Simulation summary

Q: What does r2SCAN on HSE06 geometries give for N on O's site next to a vacancy of Y in cubic Y2O3 [Ia-3] (charge -3, spin 1/2, on the Y site with 6 O at a mean 2.28 Å, about C1 symmetry, nucleus: O with 3 Y at 2.13 to 2.23 Å, 3.25 Å from the atom with the most spin) (remark: in a test radical the isotropic part was over 25% off the all-electron value)?
A: The ¹⁷O hyperfine coupling (A_xx + A_yy + A_zz)/3 is -3.72 MHz and the anisotropic ¹⁷O hyperfine coupling constant b (A∥ = a + 2b) is -2.50 MHz.

Q: What does HSE06 hybrid DFT give for a silicon–lanthanum defect pair (Si_Hf–La_Hf) in HfO4Zr [Pc] (polar orthorhombic phase, Hf and Zr in alternate (001) planes, charge 0, spin 1/2, about C1 symmetry, nucleus: O with 2 Hf at 2.07 to 2.12 Å and 1 Zr at 2.14 Å, 2.55 Å from the atom with the most spin) (remark: a lower, rearranged state exists)?
A: The ¹⁷O hyperfine coupling (A_xx + A_yy + A_zz)/3 is -9.65 MHz, the anisotropic ¹⁷O hyperfine coupling constant b (A∥ = a + 2b) is -8.79 MHz, the e²qQ/h for ¹⁷O is 1.59 MHz, the asymmetry of the EFG tensor is 0.47, the site spin magnetisation (Voronoi-cell integration) is 0.049 electrons and the s-orbital spin population in the atom's PAW sphere is 0.002 electrons.

Q: What does PBEsol on HSE06 geometries give for a hafnium–germanium defect pair (Hf_Zr–Ge_Zr) in monoclinic O2Zr (charge +1, spin 1/2, about C1 symmetry, nucleus: O with 3 Zr at 2.15 to 2.27 Å and 1 Hf at 2.26 Å, 2.52 Å from the atom with the most spin)?
A: The ¹⁷O hyperfine coupling (A_xx + A_yy + A_zz)/3 is -4.51 MHz, the anisotropic ¹⁷O hyperfine coupling constant b (A∥ = a + 2b) is -4.89 MHz, the e²qQ/h for ¹⁷O is -0.62 MHz and the site spin magnetisation (Voronoi-cell integration) is 0.029 electrons.

Task: estimate the DD-PBE0 on HSE06 geometries result for an oxygen divacancy (Vac_O–Vac_O) in argutite (GeO2) (charge +1, spin 1/2, about C2h symmetry, nucleus: O with 3 Ge at 1.86 to 1.97 Å, 1.97 Å from the atom with the most spin, mean of 4 alike).
Answer: ¹⁷O hyperfine coupling (A_xx + A_yy + A_zz)/3 -52.1 MHz, anisotropic ¹⁷O hyperfine coupling constant b (A∥ = a + 2b) -7.23 MHz, e²qQ/h for ¹⁷O 7.33 MHz and site spin magnetisation (Voronoi-cell integration) 0.045 electrons

Q: What does DD-PBE0 on HSE06 geometries give for a vacancy–tungsten defect pair (Vac_Hf–W_Hf) in monoclinic HfO2 [P2_1/c] (charge -3, spin 1/2, about C1 symmetry, nucleus: O with 1 W at 1.85 Å and 1 Hf at 2.01 Å, 1.85 Å from the atom with the most spin)?
A: The ¹⁷O hyperfine coupling (A_xx + A_yy + A_zz)/3 is 1.15 MHz, the anisotropic ¹⁷O hyperfine coupling constant b (A∥ = a + 2b) is -12.9 MHz and the site spin magnetisation (Voronoi-cell integration) is 0.083 electrons.

Q: What does PBEsol on HSE06 geometries give for a technetium atom occupying a tin lattice site in tetragonal rutile O2Sn (charge +2, spin 1/2, about D2h symmetry, nucleus: O with 3 Sn at 2.04 to 2.07 Å, 5.67 Å from the atom with the most spin, mean of 4 alike)?
A: The ¹⁷O hyperfine coupling (A_xx + A_yy + A_zz)/3 is -1.22 MHz, the anisotropic ¹⁷O hyperfine coupling constant b (A∥ = a + 2b) is -0.35 MHz, the e²qQ/h for ¹⁷O is 6.56 MHz and the site spin magnetisation (Voronoi-cell integration) is 0.002 electrons.

Task: estimate the PBEsol on HSE06 geometries result for a technetium atom occupying a magnesium lattice site in rock-salt MgO (charge 0, spin 1/2, about D4h symmetry, nucleus: O with 5 Mg at 2.07 to 2.12 Å and 1 Tc at 2.15 Å, 2.15 Å from the atom with the most spin, mean of 4 alike).
Answer: ¹⁷O hyperfine coupling (A_xx + A_yy + A_zz)/3 0.41 MHz, anisotropic ¹⁷O hyperfine coupling constant b (A∥ = a + 2b) -6.62 MHz, e²qQ/h for ¹⁷O -2.36 MHz and site spin magnetisation (Voronoi-cell integration) 0.046 electrons

Q: What does DD-PBE0 on HSE06 geometries give for Ir on Ga's site in β-Ga2O3 [C2/m] (charge +2, spin 1, on the Ga site with 6 O at a mean 2.00 Å, about Cs symmetry, nucleus: O with 2 Ga at 1.90 to 2.03 Å and 1 Ir at 1.94 Å, 1.94 Å from the atom with the most spin, mean of 2 alike)?
A: The ¹⁷O hyperfine coupling (A_xx + A_yy + A_zz)/3 is -10.1 MHz, the anisotropic ¹⁷O hyperfine coupling constant b (A∥ = a + 2b) is -13.9 MHz, the e²qQ/h for ¹⁷O is -4.93 MHz and the site spin magnetisation (Voronoi-cell integration) is 0.158 electrons.

Q: What does r2SCAN on HSE06 geometries give for a technetium atom occupying an indium lattice site in c-In2O3 (charge +1, spin 3/2, on the In site with 6 O at a mean 2.18 Å, about S6 symmetry, nucleus: O with 1 Tc at 2.04 Å and 3 In at 2.19 to 2.27 Å, 2.04 Å from the atom with the most spin, mean of 6 alike) (remark: in a test radical the isotropic part was over 25% off the all-electron value)?
A: The ¹⁷O hyperfine coupling (A_xx + A_yy + A_zz)/3 is -3.04 MHz and the anisotropic ¹⁷O hyperfine coupling constant b (A∥ = a + 2b) is 1.84 MHz.

Q: What does PBEsol on HSE06 geometries give for an yttrium–silicon defect pair (Y_Hf–Si_Hf) in zircon-type HfO4Si (charge -2, spin 1/2, about C1 symmetry, nucleus: O with 2 Si at 1.65 to 1.75 Å and 1 Hf at 2.31 Å, 1.75 Å from the atom with the most spin)?
A: The ¹⁷O hyperfine coupling (A_xx + A_yy + A_zz)/3 is -72.9 MHz, the anisotropic ¹⁷O hyperfine coupling constant b (A∥ = a + 2b) is -7.06 MHz, the e²qQ/h for ¹⁷O is -4.56 MHz and the site spin magnetisation (Voronoi-cell integration) is 0.048 electrons.

Task: estimate the r2SCAN on HSE06 geometries result for a vacancy–silicon defect pair (Vac_O–Si_Al) in theta-Al2O3 (charge 0, spin 1/2, on the Al site with 4 O at a mean 1.77 Å and the O site with 3 Al at a mean 1.79 Å, about C1 symmetry, nucleus: O with 4 Al at 1.79 to 2.01 Å, 2.01 Å from the atom with the most spin) (remark: in a test radical the isotropic part was over 25% off the all-electron value).
Answer: ¹⁷O hyperfine coupling (A_xx + A_yy + A_zz)/3 -53.4 MHz and anisotropic ¹⁷O hyperfine coupling constant b (A∥ = a + 2b) -5.47 MHz

Q: What does HSE06 hybrid DFT give for Cu on La's site in hexagonal La2O3 [P-3m1] (charge -1, spin 1/2, about Cs symmetry, nucleus: O with 1 Cu at 2.12 Å and 5 La at 2.63 to 2.94 Å, 2.12 Å from the atom with the most spin)?
A: The ¹⁷O hyperfine coupling (A_xx + A_yy + A_zz)/3 is -37.6 MHz, the anisotropic ¹⁷O hyperfine coupling constant b (A∥ = a + 2b) is -17.1 MHz, the e²qQ/h for ¹⁷O is -3.50 MHz, the asymmetry of the EFG tensor is 0.06, the site spin magnetisation (Voronoi-cell integration) is 0.101 electrons and the s-orbital spin population in the atom's PAW sphere is 0.005 electrons.